Simulation summary

amorphous In-Zn oxide (In:Zn = 5:1), 16 O atoms (those within 4 Å of the defect) at an O vacancy with one H 2.8 Å away (charge -1; as H on metal; the missing O was bonded to 3 In; the metals nearest to the vacant site are In at 1.5 Å, In at 1.9 Å, In at 2.3 Å, In at 2.8 Å and In at 3.4 Å) / r2SCAN (remark: not checked against measurements; a learned potential made the glass; metals trap two of the electrons, and in HSE06 such forms are almost never as stable as charge +1; without the cell's charged background, about 0.2 eV higher per unit of positive charge) / initial-state contribution to the mean oxygen 1s binding-energy shift from the same atoms in the absence of the defect: -0.04 eV
wurtzite CdSe (P63mc) with Br on 2.78% of the Se sites (4.9×10²⁰ cm⁻³), periodic array of neutral dopants, at the undoped r2SCAN+rVV10 lattice, no spin-orbit coupling / r2SCAN (remark: the same calculation in HSE06 missed its lab check) / calculated change in E$_{g}$ on adding as many electrons to the undoped host in jellium: -0.014 eV / optical bandgap increase of the undoped host with as many excess electrons in a homogeneous neutralizing background: 1.230 eV / optical effective mass m*$_{opt}$ of the dopant-free host with as many extra electrons and a uniform neutralizing background: 0.332 m_e / unscreened free-carrier plasma energy of the undoped crystal with as many electrons and a uniform neutralising background: 1.42 eV
reaction Cu(hfac)(cod)(g) + Al(CH3CH(CH2)CH3)3(g) → CuAl(s) + cod(g) + 1/3 CH3C(CH2)CH3(g) + 14/3 CH2CCH2(g) + 5/3 CO(g) + 1/3 H2O(g) + 6 HF(g), cod: 1,5-cyclooctadiene, hfac: hexafluoroacetylacetonate / optB88-vdW//rev-vdW-DF2 (remark: this method missed its lab check, putting depositions too far uphill) / reaction energy (electronic): 9.68 eV / ΔG$_{rxn}$ (200 °C, each gas at 1 bar): -0.38 eV / ΔG$_{rxn}$ (300 °C, each gas at 1 bar): -2.26 eV / ΔG$_{rxn}$ (400 °C, each gas at 1 bar): -4.14 eV
α-cristobalite SiO$_{2}$(101) with a single-silanol density of 4.9 nm⁻², reaction O-Al(NMe2)2* + H2O → O-Al(NMe2)(OH)* + HNMe2 (co-reactant's ligand exchange; following O-H* + Al(NMe2)3 → O-Al(NMe2)2* + HNMe2; the grafted Al is bonded to one O and one OH of the surface), cell area 1.63 nm² / r2SCAN+rVV10 (remark: this method missed its lab check on barriers; a barrierless path may exist) / reaction barrier with respect to the adsorbed initial state: 0.01 eV / transition-state energy relative to the separated reactants: -0.85 eV / E(TS) − E(adsorbed products): 0.96 eV
acid–base equilibrium [Pd(C$_{2}$H$_{8}$N$_{2}$)(H$_{2}$O)$_{2}$]²⁺ ⇌ H⁺ + [Pd(C$_{2}$H$_{8}$N$_{2}$)(OH)(H$_{2}$O)]⁺ in aqueous medium, ligand, in any protonation state: ethylenediamine / LC-ωPBE-D3(BJ)/SMD//B3LYP-D4 with no outer waters and a literature proton hydration energy (remark: the same calculation in ωB97M-V/SMD missed its lab check; the method's mean absolute error on like measurements is 4.1 log units) / pK_a at 25 °C: 5.8
non-crystalline Ga-Zn oxide of metal composition Ga:Zn = 2:1, Zn atom (with a share of the trapped electrons; neighbours O at 1.89, 1.98 and 2.48 Å; nearest metal Ga at 2.30 Å; 4.29 Å from the defect) at an O vacancy holding one H (charge -1; as H on metal; the missing O was bonded to 3 Ga; nearest metals Ga at 1.5 Å, Ga at 2.0 Å, Zn at 2.7 Å, Ga at 2.8 Å and Zn at 3.4 Å) / r2SCAN (remark: such values missed their lab check; a learned potential made the glass; metals trap two of the electrons; the sign means little, as η is near 1) / electric quadrupole interaction constant C_Q(⁶⁷Zn): 42.2 MHz / EFG asymmetry parameter η: 1
wurtzite-type GaN with magnesium substituted on 16.7% and tin on 16.7% of the cation sites, stress-free, Ga$_{32}$Mg$_{8}$Sn$_{8}$N$_{48}$ SQS supercell, one configuration / HSE06 (remark: the same calculation in r2SCAN+rVV10 missed its lab check) / optical dielectric constant normal to the c-axis: 5.26 / ε$_{∞}$,∥: 5.42
TaN (P$\bar{6}$m2), free-standing 1.34 nm diameter [0001] nanowire, 38-atom Ta$_{19}$N$_{19}$ repeat unit / r2SCAN (remark: a lower magnetic state may have been missed; magnetic here, unlike the bulk, perhaps spuriously) / largest local magnetic moment on any atom: 0.58 Bohr magnetons / minimum local magnetic moment (negative if antiparallel to the largest): -0.49 Bohr magnetons / sum of local magnetic moments per 38-atom cell: 0.29 Bohr magnetons